DFT results

* a Si dangling bond (backed by two O and one Si) with added S near the interface of SiO2 on Si(110), 1.4 Å into the amorphous SiO2 from interface 1: r²SCAN (remark: one site in one model; a metastable level in HSE06; a lower structure may be missing; the passivant also bonds to other atoms; the same calculation in HSE06 missed its lab check) +1/0 trap level above the silicon valence band edge 0.05 eV
* an O vacancy near the interface of HfSiO4 on Si(001), 1.2 Å into the amorphous HfSiO4 from interface 2, the lower (001) face of Si against HfSiO4, at a site bonded to 1 Hf + 1 Si: HISS (remark: one site in one model; a metastable level in HSE06; not converged with the cell's size; a lower structure may be missing; the same calculation in HSE06 missed its lab check) +2/+1 trap level above the silicon valence band edge 0.08 eV